{"compound": "SiO₂ on (001)-oriented Si₀.₇₅Ge₀.₂₅ strained to match the silicon lattice", "system": "interstitial H (charge +1; 6.8 Å into the Si0.75Ge0.25 from the interface; nearest its centre are H at 0.0 Å, Si at 1.6 Å and Ge at 1.7 Å) in a stack", "method": "PBEsol on HSE06 geometries", "remark": "atoms' shifts narrowly missed their lab check; one small model of the interface; the alloy is an ordered stand-in", "initial-state Si 2p binding-energy shift caused by the defect (one atom 1.6 Å from the defect's centre) [eV]": 0.72, "initial-state Ge 2p binding-energy shift caused by the defect (one atom 1.7 Å from the defect's centre) [eV]": 0.90, "initial-state Si 2p binding-energy shift caused by the defect (mean over 2 atoms 3.0 Å from the defect's centre) [eV]": 0.32, "initial-state Ge 2p binding-energy shift caused by the defect (one atom 3.0 Å from the defect's centre) [eV]": 0.40, "initial-state Si 2p binding-energy shift caused by the defect (one atom 3.1 Å from the defect's centre) [eV]": 0.37, "initial-state Si 2p binding-energy shift caused by the defect (one atom 3.2 Å from the defect's centre, the lower in value of 2 sorts there) [eV]": 0.35}
{"compound": "Si₀.₇₅Ge₀.₂₅(001) channel strained to Si with HfO₂/SiO₂ as gate dielectric", "system": "Si vacancy (charge -1; spin moment 1 μB; 7.3 Å into the Si0.75Ge0.25 from the Si0.75Ge0.25/SiO2 interface at the channel's upper face; nearest its centre are Ge at 2.0 Å, Ge at 2.0 Å and Si at 2.0 Å) in a stack", "method": "PBEsol on HSE06 geometries", "remark": "atoms' shifts narrowly missed their lab check; one small model of the interface; the alloy is an ordered stand-in", "initial-state Si 2p binding-energy shift caused by the defect (one atom 3.7 Å from the defect's centre, the lower in value of 2 sorts there) [eV]": -0.25, "initial-state Si 2p binding-energy shift caused by the defect (one atom 3.7 Å from the defect's centre, the higher in value of 2 sorts there) [eV]": -0.18, "initial-state Si 2p binding-energy shift caused by the defect (mean over 2 atoms 3.8 Å from the defect's centre, the lower in value of 2 sorts there) [eV]": -0.32, "initial-state Si 2p binding-energy shift caused by the defect (mean over 2 atoms 3.8 Å from the defect's centre, the higher in value of 2 sorts there) [eV]": -0.22, "initial-state Si 2p binding-energy shift caused by the defect (mean over 2 atoms 3.9 Å from the defect's centre, the lower in value of 2 sorts there) [eV]": -0.32, "initial-state Si 2p binding-energy shift caused by the defect (mean over 2 atoms 3.9 Å from the defect's centre, the higher in value of 2 sorts there) [eV]": -0.28}